| crystal | case | method | remark | frozen-geometry removal energy E_rem of neutral O [eV] |
|---|---|---|---|---|
| fluorinated monoclinic HfO2(001), with 7.6 bridging F per nm² | recoil ejection of O from the surface, kick along the outward normal to the O atom, which has 2 O-Hf bonds to the surface and lies 0.21 Å below the highest atom, 1.06 nm² cell at 0 K | HSE06 on r²SCAN geometries | not checked against measurements | 9.47 |